We ran r2SCAN on monoclinic Pt2IrMo3(100) surface (space group P2/m, no. 10) (9.7-Å-thick slab) and found that its surface energy per unit area is 2.54 J/m².
When orthorhombic CuLi4NBr2(100) surface (space group Immm, no. 71) (9.1-Å-thick slab) is calculated with r2SCAN+D4, the surface energy per unit area is 0.89 J/m².